First-principles data

With r2SCAN on HSE06 geometries, we obtain for a Ni–Al defect pair (Ni(i)–Al(Si)) in diamond cubic silicon in Fd-3m (charge 0, spin 1/2, about Cs symmetry, nucleus: Ni with 5 Si at 2.31 to 2.38 Å and 1 Al at 2.36 Å, part of the defect and with the most spin) (remark: transition-metal guests' couplings missed their lab check; the orbital term is left out, and may be large) a b(⁶¹Ni) (A∥ = a_iso + 2b) of 24.5 MHz. Calculations on W_Ru in a-Ru50Ta50 (site-averaged) with DFT-r2SCAN (remark: a learned potential made the glass) yield a q_Bader(W) of 0.00 e, a Bader volume of W of 16.4 Å3, a magnetic moment of the tungsten atom, m(W) of 0.0 Bohr magnetons and a minimum interatomic distance to W of 2.50 Å.